First-principles data

Calculations on magnesium zinc yttrium silicide (MgZn₃Y₂Si₄) (space group Fmmm, #69) with DFT (PBEsol) yield a ΔE_f of -0.4 eV atom⁻¹.
With MACE-MPA-0 (machine-learned potential), we obtain for intermetallic Fe₂CoPd₂Ni (space group P4mm, #99) a bulk elastic modulus of 174 GPa.
Calculations on magnesium mercury telluride (MgHgTe₂) (space group C2/m, #12) with r2SCAN-L yield a calculated minimum direct band gap of 0.764 eV.
Calculations on VBiO5 (space group C2/c) (-0.75% biaxial strain in the (001) plane) with r2SCAN50+SOC yield a calculated minimum direct band gap of 5.392 eV.
Calculations on full-Heusler AlFeCo₂ (uniaxially strained by -1.5% along [111]) with DFT (PBEsol) yield a wavenumber of the lowest-lying optical phonon at the Brillouin zone centre (negative if imaginary) of 248.9 cm-1.
Calculations on lanthanum palladium tin arsenide (La₂Pd₂SnAs) (space group P6̄m2, #187) with DFT (PBEsol) yield a bulk elastic modulus of 89 GPa.
Calculations on Nb₂Ta₂CN₃ (space group Pmm2, #25) with DFT (r2SCAN) yield a dimensionless electron–phonon coupling λ_el-ph of 0.379 and a mean free path of electrons at 300 K of 4.671 nm.
Calculations on Al₂InSbAs₂ (space group Cm, #8) with DFT (r2SCAN) yield a calculated density of 4.571 g/cc, an average nearest-neighbor distance ⟨d_NN⟩ of 2.520 angstrom, a length of lattice vector a of 13.96 angstrom, a lattice constant b of 4.228 angstrom, a c-axis lattice parameter of 5.986 angstrom and a lattice parameter β (conventional cell) of 115.1 degrees.
With PBEsol+D3(BJ), we obtain for lithium barium titanium oxide (Li₂BaTiO₄) (space group I4̄2m, #121) a mean atomic volume of 13 Å³ per atom.
Calculations on Cd3ZnS3Te (space group P3m1) (-1.5% biaxial strain in the (0001) plane) with Stillinger-Weber (force field) (remark: without LO-TO splitting) yield a highest optical phonon frequency at Γ of 441 cm-1.
With DFT (PBEsol), we obtain for intermetallic TaNb₆Ag (space group Pm3̄, #200) (remark: doubtful: the average over energy may be far from the value at the Fermi level itself, and can even change the other way) a mean density of states in a window of roughly ±0.2 eV centred on E_F of 1.329 states/eV per atom.
With DFT (PBEsol), we obtain for Mg2PH (space group R-3m) a wavenumber of the lowest-lying optical phonon at the Brillouin zone centre (negative if imaginary) of 220.9 cm-1, an average high-frequency dielectric constant of 5.414, a static refractive index n(0) averaged over directions of 2.327 and a birefringence Δn (n_e − n_o) of -0.366.
With DFT (r2SCAN), we obtain for rubidium iridium telluride (RbIrTe₂) (space group P6₃/mmc, #194) (in the unit cell of CsIrTe₂) a wavenumber of the lowest-lying optical phonon at the Brillouin zone centre (negative if imaginary) of 20.47 cm-1, an average high-frequency dielectric constant of 10.71 and a static refractive index n(0) averaged over directions of 3.272.
With DFT (PBEsol), we obtain for Co₂Sr₂OSe₂F₂ (space group I4/mmm, #139) (at p = 12 GPa) (remark: doubtful) a mean density of states in a window of roughly ±0.2 eV centred on E_F of 0.537 states/eV per atom.
Calculations on TaAg₃SSe₃ (space group R3m, #160) with BLYP yield an electron band mass of 0.43 m₀.
Calculations on ScSb₂O₄Cl (space group P4/mmm, #123) with DFT-LDA yield a mean atomic volume of 14 Å³ per atom.
With PET-OMat-S (machine-learned potential), we obtain for PtPdMg₂Sr₂Si₄ (space group C222, #21) (+1.5% (100) biaxial strain) a mean atomic volume of 20 Å³ per atom.
Calculations on MnCs₂Cl₅Br (space group I4mm, #107) with hybrid DFT (HSE06) yield a calculated band gap of 1.8 eV.
With DFT (r2SCAN), we obtain for InAl5P6 (space group C222) (remark: doubtful) an electron band mass of 0.34 m₀.
Calculations on potassium silver gallium sulfide (KAgGa₂S₄) (space group I4̄2m, #121) with PET-MAD-S 1.6 (machine-learned potential) yield a stiffness matrix element C11 of 56.80 GPa, a stiffness matrix element C12 of 51.00 GPa, a stiffness matrix element C13 of 37.66 GPa, a stiffness matrix element C33 of 87.97 GPa and a stiffness matrix element C44 of -19.82 GPa.
Calculations on MoV4 (space group I4/m) (on the lattice of MoFe4) with DFT (r2SCAN) (remark: without LO-TO splitting) yield a highest optical phonon frequency at Γ of 321 cm-1.
Calculations on Ga₆PAs₄Sb (space group P3m1, #156) with DFT (r2SCAN) yield a ΔE_f of -0.4 eV atom⁻¹.
With HSE06+D3, we obtain for Ga₄Te₂SeS (space group R3m, #160) (remark: without LO-TO splitting) a highest optical phonon frequency at Γ of 307 cm-1.
Calculations on Si₄C₃Ge (space group Pmm2, #25) (at p = 6 GPa) with DFT-LDA yield a mean atomic volume of 12 Å³ per atom.
With SCAN+rVV10, we obtain for intermetallic Sr₂PdCu (space group R3m, #160) a mean density of states in a window of roughly ±0.2 eV centred on E_F of 0.644 states/eV per atom and a Fermi velocity averaged over the Fermi surface of 4.872 10⁵ m/s.
With M06-SX, we obtain for Si₇C (space group P4̄m2, #115) (+1% (001) biaxial strain) (remark: doubtful) a calculated minimum direct band gap of 0.265 eV.
Calculations on RhIrCu6 (space group P4/mmm) with PET-OMat-S (machine-learned potential) yield a stiffness matrix element C44 of 95.50 GPa, an isotropic Poisson ratio (VRH) of 0.373, a speed of sound (longitudinal, polycrystalline) of 4.591 km/s, a polycrystalline shear wave velocity of 2.067 km/s and a Debye temperature from elastic constants of 298.7 K.
Calculations on MgCdTe2 (space group P-4m2) (+2.4% biaxial strain in the (001) plane, other dimensions held) with PBEsol+D3 yield an energy relative to the unstrained structure of 10.33 meV per atom and an average of the two in-plane principal stresses (tension taken as positive) of 1.982 GPa.
With PET-OMat-S+D3(BJ) (machine-learned potential), we obtain for LiGaS2 (space group I-42d) a ΔE_f of -1.1 eV atom⁻¹.
With SevenNet-l3i5 (machine-learned potential), we obtain for iron nickel mercury nitride (FeNi₂HgN) (space group P4/mmm, #123) a ΔE_f of 0.0 eV atom⁻¹.
With PET-MAD-S 1.6 (machine-learned potential), we obtain for intermetallic Pd₇Hg (space group Fm3̄m, #225) a wavenumber of the lowest-lying optical phonon at the Brillouin zone centre (negative if imaginary) of 91.83 cm-1.
With hybrid DFT (HSE06), we obtain for tungsten molybdenum carbide (W₂MoC₃) (space group Cm, #8) a mean density of states in a window of roughly ±0.2 eV centred on E_F of 0.122 states/eV per atom.